{"formula": "alpha-quartz SiO2", "sg": "P3221", "case": "F_i, charge 0, spin 1/2, about C1 symmetry, nucleus: F with 1 Si at 1.62 Å, part of the defect, 3.64 Å from the atom with the most spin", "xc": "HSE06 hybrid DFT", "Voronoi atomic spin population ρ [electrons]": 0.003, "PAW-sphere p spin population of the atom [electrons]": 0.003}